First-principles data

[LDA] tetragonal Cu3SbS4 (I-42m, #121), same cell size and shape as Cu3SbSe4: average DOS within approximately ±0.2 eV of the Fermi level = 0.497 states/eV per atom
[HSE] cubic Pt3Rh (Pm-3m, #221): minimum optical phonon frequency ω_min at the Γ point (imaginary modes negative) = 131.8 1/cm